Calculated properties

Compound  Space group  System  measured  Method  Theoretical bandgap [eV]
rhombohedral zinc germanium nitride (ZnGeN₂)  R3m  (11-20)-oriented surface, 6.4 Å film  bulk ZnGeN2 (orthorhombic, Pna21): band gap = 3.3 eV  GGA-PBE  0.71